Computed values

Compound  System  Functional  Remark  ⁷¹Ga quadrupolar coupling constant C_Q [MHz]  EFG tensor asymmetry
am-InGaZnO4  Ga atom (bonded to 4 O; 3.89 Å from the defect) at an O vacancy (charge +2; the missing O was bonded to 1 In and 2 Zn; nearest metals Zn at 2.0 Å, In at 2.2 Å, Zn at 2.4 Å, Ga at 2.7 Å and Ga at 2.7 Å)  r2SCAN  such values missed their lab check; a learned potential made the glass  9.4  0.63